First-principles data

CoPS in Pmn21, (010) surface, 13.1 Å film by r²SCAN+rVV10 (remark: doubtful) → work function 5.2 eV
CrIr5 in P4/mmm, (110) surface, 3.8 Å film by r2SCAN (remark: doubtful: the cells may be in different spin or electronic states, so their differences needn't come from the stated change) → density of states within about 0.2 eV of the Fermi level 1.740 states/eV per atom
VCrPd14 in P4/mmm by PBEsol (remark: doubtful) → lattice constant a 5.446 Å, lattice constant c 7.714 Å
HfZrAs2S2 in C2 by r2SCAN → lattice constant a 6.253 Å, lattice constant b 12.42 Å, lattice constant c 3.626 Å